Compound	Case	Functional	Remark	Result
free-standing (100) slab of polar orthorhombic (Pca21) ZrO<sub>2</sub> with 2 cation layers	polar axis c, bare	r²SCAN+rVV10	not checked against measurements; the film left that phase as it relaxed, and what it became depends on the search	mean bond length in cation plane 1 from each surface, averaged over both sides 2.025 Å
a free-standing (112) film of 8 cation layers cut from tetragonal (P42/nmc) Hf0.5Zr0.5O2	indexed on a 3.6 × 3.6 × 5.2 Å cell, Hf and Zr in alternate planes, with 3 HF taken up on each face per 37 Å² cell	r²SCAN+rVV10	not checked against measurements; it may have no barrier to the lower form; only metastable	mean bond length in cation plane 1 from each surface, averaged over both sides 2.096 Å; mean bond length in cation plane 2 from each surface, averaged over both sides 2.108 Å; mean bond length in cation plane 3 from each surface, averaged over both sides 2.142 Å; mean bond length in cation plane 4 from each surface, averaged over both sides 2.136 Å
isolated slab with 6 metal-atom layers built from bulk P42/nmc HfO<sub>2</sub> in the (110) orientation	indexed on a 3.6 × 3.6 × 5.2 Å cell, with 1 H2O taken up on each face per 26 Å² cell	r²SCAN+rVV10	not checked against measurements; it may have no barrier to the lower form; sensitive to the arrangement of H; only metastable	average bond length d<sub>avg</sub> in cation layer 1 counted from the side where the vacuum level is higher 2.115 Å; average bond length d<sub>avg</sub> in cation layer 2 counted from the side where the vacuum level is higher 2.162 Å; average bond length d<sub>avg</sub> in cation layer 3 counted from the side where the vacuum level is higher 2.138 Å; average bond length d<sub>avg</sub> in cation layer 4 counted from the side where the vacuum level is higher 2.134 Å; average bond length d<sub>avg</sub> in cation layer 5 counted from the side where the vacuum level is higher 2.151 Å; average bond length d<sub>avg</sub> in cation layer 6 counted from the side where the vacuum level is higher 2.110 Å